DFT results

According to HSE06 + spin-orbit coupling, electrons as charge carriers in CuAu-ordered GaSb0.5As0.5 has a maximum power factor per unit relaxation time (PF/τ) at 300 K of 3.5 ×10¹⁰ W/(m K² s), a maximum power factor per unit relaxation time (PF/τ) at 600 K of 12 ×10¹⁰ W/(m K² s) and a maximum power factor per unit relaxation time (PF/τ) at 900 K of 28 ×10¹⁰ W/(m K² s).

At the r2SCAN + spin-orbit coupling level, electrons as charge carriers in triclinic Fe3Al2Si3 (No. 2) (remark: The undoped crystal's own electrons and holes change the coefficient by 10 μV/K or more up to 10¹⁸ per cm³ at 300 K, up to 10²⁰ at 600 K and up to 10²¹ at 900 K, and the second set's often at heavier doping and lower temperature too. Those values, of which some even have their sign reversed, hang on the gap, and on giving electrons and holes the same relaxation time. HSE06 gives these bands a gap of 1.00 eV) shows a maximum power factor per unit relaxation time (PF/τ) at 300 K of 17 ×10¹⁰ W/(m K² s), a maximum power factor per unit relaxation time (PF/τ) at 600 K of 24 ×10¹⁰ W/(m K² s) and a maximum power factor per unit relaxation time (PF/τ) at 900 K of 26 ×10¹⁰ W/(m K² s).